Simulation summary

Compound & Symmetry & Case & Method & Remark & Result \\
\hline
SrY3In4 & P4/mmm & neutral Y-on-In antisite, 32-atom cell, from the pure elements & DFT-HSE06 & doubtful: it includes the strain energy of another functional's geometry & defect formation energy 1.27 eV \\
Cd3ZnS3Se & Amm2 & neutral Cd interstitial, 32-atom cell, from the pure elements & DFT-r2SCAN & - & defect formation energy 2.30 eV \\
Ca$_{3}$Ga$_{2}$Ge$_{2}$ & Immm, orthorhombic & neutral Ga interstitial, 35 atoms per supercell, pure elements as reference & r2SCAN+SOC & doubtful: it includes the strain energy of another functional's geometry & defect formation energy 1.77 eV \\
ordered Mg$_{0.25}$Zn$_{0.75}$Pd & P4/mmm, tetragonal & - & r2SCAN+SOC & - & energy of formation -0.63 eV/atom \\